r2SCAN meta-GGA predicts that cubic Sc2Ni21B6 in Fm-3m, No. 225 has a rigidity modulus of 94.8 GPa, an elastic modulus (E) of 250 GPa, a Poisson's ratio of 0.32, a ρ of 8.04 g/cm³, a bulk modulus of elasticity of 230 GPa and an A^U of 0.01.

r2SCAN meta-GGA gives hexagonal BaLa2Si6 in P6/mmm, No. 191 a rigidity modulus of 25.4 GPa, an elastic modulus (E) of 67.9 GPa, a Poisson's ratio of 0.34, a ρ of 4.72 g/cm³, a bulk modulus of elasticity of 70.3 GPa and an A^U of 5.3.